{"formula": "rhombohedral lead zirconate titanate 50/50", "sg": "R3m", "case": "Nb-for-Pb substitution (Nb_{Pb}), at the 3a Wyckoff position with 9 O nearest neighbours, average distance 2.77 Å", "xc": "HSE06 hybrid DFT", "lower end of the stable charge-state range [e]": -1}
{"formula": "orthorhombic silicon carbodiimide nitride", "sg": "Aea2", "case": "Pt-for-C substitution (Pt_{C})", "xc": "HSE06 hybrid DFT", "remark": "the carriers may be the host's own; a charge may not be stable", "lower end of the stable charge-state range [e]": -4}
{"formula": "rhombohedral diantimony tritelluride", "case": "Pt-for-Sb substitution (Pt_{Sb})", "xc": "r2SCAN+rVV10 with HSE06 band edges", "remark": "a lower state may be missing; a further charge may be stable; this method missed its lab check", "lower end of the stable charge-state range [e]": -1}
{"formula": "cubic ordered Ga₀.₂₅Al₀.₇₅P", "sg": "P4̄3m", "case": "Ru interstitial (Ruᵢ), chemically ordered alloy", "xc": "r2SCAN with HSE06 band edges", "remark": "a lower state may be missing; a charge may not be stable; a further charge may be stable", "lower end of the stable charge-state range [e]": -2}
{"formula": "rhombohedral aluminium trifluoride", "case": "Ca-for-Al substitution (Ca_{Al})", "xc": "DD-RSH-CAM", "remark": "a further charge may be stable; this method missed its lab check", "lower end of the stable charge-state range [e]": -1}
{"formula": "wurtzite beryllium monoxide", "sg": "P6₃mc", "case": "Ar interstitial (Arᵢ)", "xc": "DD-RSH-CAM", "remark": "the carriers may be the host's own; a lower state may be missing; this method missed its lab check", "lower end of the stable charge-state range [e]": -4}
{"formula": "luzonite Ga₀.₇₅Al₀.₂₅As", "sg": "P4̄3m", "case": "Sb-for-Ga substitution (Sb_{Ga}), chemically ordered alloy", "xc": "DD-RSH-CAM", "remark": "a charge may not be stable", "lower end of the stable charge-state range [e]": -1}
{"formula": "cubic ordered Mg₀.₂₅Zn₀.₇₅Se", "sg": "P4̄3m", "case": "As interstitial (Asᵢ), chemically ordered alloy", "xc": "HSE06 hybrid DFT", "remark": "a lower state may be missing; a further charge may be stable; this method missed its lab check", "lower end of the stable charge-state range [e]": -1}
{"formula": "zircon-type hafnium(IV) silicate", "case": "Ni-for-Si substitution (Ni_{Si})", "xc": "HSE06 hybrid DFT", "remark": "a lower state may be missing; this method missed its lab check", "lower end of the stable charge-state range [e]": -3}
{"formula": "tetragonal ordered Mg₀.₅Zn₀.₅Se", "sg": "P4̄m2", "case": "W interstitial (Wᵢ), chemically ordered alloy", "xc": "DD-RSH-CAM", "remark": "a lower state may be missing; a charge may not be stable; a further charge may be stable; this method missed its lab check", "lower end of the stable charge-state range [e]": -1}
{"formula": "3R-MoS2", "sg": "R3m", "case": "Rh on Mo's site", "xc": "r2SCAN+rVV10 with HSE06 band edges", "remark": "a charge may not be stable", "lower end of the stable charge-state range [e]": -2}
{"formula": "cubic ordered AlSb₀.₁₂₅As₀.₈₇₅", "sg": "F4̄3m", "case": "Sn-for-Sb substitution (Sn_{Sb}), chemically ordered alloy", "xc": "HSE06 hybrid DFT", "remark": "a lower state may be missing; a further charge may be stable; not checked against measurements", "lower end of the stable charge-state range [e]": -1}
{"formula": "tetragonal ordered In₀.₅Al₀.₅P", "sg": "P4̄m2", "case": "Ru-for-Al substitution (Ru_{Al})", "xc": "r2SCAN with HSE06 band edges", "remark": "a charge may not be stable", "lower end of the stable charge-state range [e]": -2}
{"formula": "YAl3N4", "sg": "Cm", "case": "Rh on Y's site, an ordered alloy", "xc": "r2SCAN with HSE06 band edges", "remark": "a charge may not be stable", "lower end of the stable charge-state range [e]": -3}
{"formula": "macedonite (lead(II) titanate)", "case": "Rh-for-Pb substitution (Rh_{Pb})", "xc": "DD-RSH-CAM", "lower end of the stable charge-state range [e]": -1}
{"formula": "tetragonal ordered Ga₀.₅Al₀.₅Sb", "sg": "P4̄m2", "case": "Si interstitial (Siᵢ), chemically ordered alloy", "xc": "DD-RSH-CAM", "remark": "a lower state may be missing; a charge may not be stable; a further charge may be stable; this method missed its lab check", "lower end of the stable charge-state range [e]": -2}
{"formula": "alpha-calcium difluoride", "case": "Zr-for-Ca substitution (Zr_{Ca})", "xc": "HSE06 hybrid DFT", "remark": "a further charge may be stable", "lower end of the stable charge-state range [e]": -2}
{"formula": "zircon (ZrSiO₄)", "case": "Re-for-Si substitution (Re_{Si})", "xc": "DD-RSH-CAM", "remark": "a further charge may be stable; the carriers may be the host's own; a charge may not be stable", "lower end of the stable charge-state range [e]": -5}
{"formula": "cubic ordered Ga₀.₇₅Al₀.₂₅P", "sg": "P4̄3m", "case": "As interstitial (Asᵢ), chemically ordered alloy", "xc": "HSE06 hybrid DFT", "remark": "a lower state may be missing; this method missed its lab check", "lower end of the stable charge-state range [e]": -1}
{"formula": "tetragonal hafnium(IV) oxide", "case": "C interstitial (Cᵢ)", "xc": "r2SCAN with HSE06 band edges", "remark": "a lower state may be missing", "lower end of the stable charge-state range [e]": -2}
{"formula": "InAl7N8", "sg": "Cm", "case": "Pd on Al's site, an ordered alloy, on the 2a site with 4 N neighbours at a mean 1.91 Å", "xc": "r2SCAN with HSE06 band edges", "lower end of the stable charge-state range [e]": -3}
{"formula": "ordered Hf₀.₅Zr₀.₅O₂", "sg": "P1̄", "case": "Mn interstitial (Mnᵢ), chemically ordered alloy", "xc": "r2SCAN with HSE06 band edges", "remark": "a lower state may be missing; a charge may not be stable; the carriers may be the host's own", "lower end of the stable charge-state range [e]": -2}
{"formula": "cubic ordered In₀.₂₅Al₀.₇₅As", "sg": "P4̄3m", "case": "Au-for-In substitution (Au_{In}), chemically ordered alloy", "xc": "HSE06 hybrid DFT", "lower end of the stable charge-state range [e]": -2}
{"formula": "gallium monophosphide", "case": "Pt interstitial (Ptᵢ)", "xc": "HSE06 hybrid DFT", "remark": "a lower state may be missing; a further charge may be stable; this method missed its lab check", "lower end of the stable charge-state range [e]": 0.00}
{"formula": "cubic ordered Mg₀.₇₅Cd₀.₂₅Te", "sg": "P4̄3m", "case": "Ru-for-Mg substitution (Ru_{Mg}), chemically ordered alloy", "xc": "DD-RSH-CAM", "lower end of the stable charge-state range [e]": -1}
{"formula": "tetragonal barium metatitanate", "sg": "P4mm", "case": "Ca-for-Ba substitution (Ca_{Ba})", "xc": "r2SCAN with HSE06 band edges", "remark": "the perfect host is probably unstable at 0 K", "lower end of the stable charge-state range [e]": 0.00}
{"formula": "cubic Y2O3", "sg": "Ia-3", "case": "interstitial Ni", "xc": "DD-RSH-CAM", "remark": "a lower state may be missing; a charge may not be stable; the carriers may be the host's own; a further charge may be stable; this method missed its lab check", "lower end of the stable charge-state range [e]": -3}
{"formula": "cubic ordered Mg₀.₁₂₅Zn₀.₈₇₅Se", "sg": "F4̄3m", "case": "B interstitial (Bᵢ), chemically ordered alloy", "xc": "r2SCAN with HSE06 band edges", "remark": "a lower state may be missing", "lower end of the stable charge-state range [e]": -1}
{"formula": "triclinic ordered GeSe₀.₂₅S₀.₇₅", "sg": "P1̄", "case": "Si-for-Se substitution (Si_{Se}), chemically ordered alloy", "xc": "HSE06 hybrid DFT", "remark": "a further charge may be stable", "lower end of the stable charge-state range [e]": -2}
{"formula": "AlSb", "sg": "F-43m", "case": "Bi on Al's site", "xc": "DD-RSH-CAM", "lower end of the stable charge-state range [e]": 0.00}
{"formula": "bixbyite scandium sesquioxide", "case": "Pt-for-Sc substitution (Pt_{Sc}), 24d site, 6-fold O coordination, mean distance 2.12 Å", "xc": "HSE06 hybrid DFT", "lower end of the stable charge-state range [e]": -3}
{"formula": "2H-molybdenum(IV) selenide", "sg": "P6₃/mmc", "case": "Mn-for-Mo substitution (Mn_{Mo})", "xc": "HSE06 hybrid DFT", "remark": "a charge may not be stable; this method missed its lab check", "lower end of the stable charge-state range [e]": -3}